PBEsol+SOC predicts that VNi6Ge6 (No. 191) has a density of states N(E) averaged over approximately EF ± 0.4 eV of 0.579 states/eV per atom, a maximum spin magnetic moment on a single atom of 1.436 Bohr magnetons and a largest absolute orbital contribution to an atom's magnetic moment of 0.017 Bohr magnetons.

HSE03 gives LuScNb2Si2 (No. 99) a density of states N(E) averaged over approximately EF ± 0.4 eV of 0.668 states/eV per atom.

r²SCAN+rVV10 gives In3B3N4P2 (P3m1) (on the lattice of Ga3B3N4P2) a density of states N(E) averaged over approximately EF ± 0.4 eV of 0.125 states/eV per atom.

DFT (PBEsol) gives CsUZrTe5 (No. 51) a density of states N(E) averaged over approximately EF ± 0.4 eV of 0.885 states/eV per atom, a spin polarization near EF of 69.16 % and a maximum spin magnetic moment on a single atom of 1.784 Bohr magnetons.

DFT-LDA gives Sc6Zn5In (No. 65) a density of states N(E) averaged over approximately EF ± 0.4 eV of 0.807 states/eV per atom.

HSE06 hybrid DFT gives Pt3CoCu6Al2 (Cm) a density of states N(E) averaged over approximately EF ± 0.4 eV of 0.234 states/eV per atom, a spin polarization near EF of 1.49 % and a maximum spin magnetic moment on a single atom of 2.099 Bohr magnetons.

DFT (PBEsol) predicts that Zr2IrCo (No. 166) ([110], [001] shear strain component = +0.75%) has a density of states N(E) averaged over approximately EF ± 0.4 eV of 0.754 states/eV per atom, a maximum spin magnetic moment on a single atom of 1.127 Bohr magnetons, an energy relative to the unstrained structure of 0.182 meV/atom and a shear stress τ of 0.433 GPa.

r2SCAN meta-GGA predicts that HfZr2TiN4 (No. 5) has a density of states N(E) averaged over approximately EF ± 0.4 eV of 0.353 states/eV per atom.

r2SCAN meta-GGA predicts that L12 FePd3 (No. 221) (spin-restricted) has a density of states N(E) averaged over approximately EF ± 0.4 eV of 2.070 states/eV per atom and a relative energy vs. the run started from ferromagnetic order of 2331 meV per Fe atom.

r2SCAN meta-GGA gives NbGe2 (No. 62) a density of states N(E) averaged over approximately EF ± 0.4 eV of 0.518 states/eV per atom, a polycrystalline shear modulus in the Voigt-Reuss-Hill approximation of 90.03 GPa, a Young's modulus E in the Hill approximation of 223.3 GPa, a Poisson's ratio (Voigt–Reuss–Hill average) of 0.240, a longitudinal wave velocity of the polycrystalline aggregate of 5.833 km s⁻¹ and a transverse sound velocity vt of the polycrystalline aggregate of 3.410 km s⁻¹.

rev-vdW-DF2 gives NbSe2 (No. 194) a density of states N(E) averaged over approximately EF ± 0.4 eV of 0.623 states/eV per atom.

r²SCAN+rVV10 predicts that PbGe14Si (P3m1) (at 1 GPa) has a density of states N(E) averaged over approximately EF ± 0.4 eV of 0.100 states/eV per atom.

rev-vdW-DF2 gives Mo3VS8 (No. 187) (external pressure of 4.5 GPa) a density of states N(E) averaged over approximately EF ± 0.4 eV of 0.201 states/eV per atom, a spin polarization near EF of -8.06 % and a maximum spin magnetic moment on a single atom of 0.405 Bohr magnetons.

DFT (PBEsol) gives Cr4InGa (P4/nmm) (remark: doubtful) a density of states N(E) averaged over approximately EF ± 0.4 eV of 0.793 states/eV per atom, a spin polarization near EF of 2.28 % and a maximum spin magnetic moment on a single atom of 0.771 Bohr magnetons.

HSEsol gives TiCo6Ge5 (Cmmm) a density of states N(E) averaged over approximately EF ± 0.4 eV of 0.189 states/eV per atom, a spin polarization near EF of 65.53 % and a maximum spin magnetic moment on a single atom of 1.267 Bohr magnetons.

r2SCAN meta-GGA predicts that Cr5B3 (No. 140) ([001], [100] shear strain component = +1.12%) has a density of states N(E) averaged over approximately EF ± 0.4 eV of 0.748 states/eV per atom, an energy relative to the unstrained structure of 0.810 meV/atom and a shear stress τ of 2.553 GPa.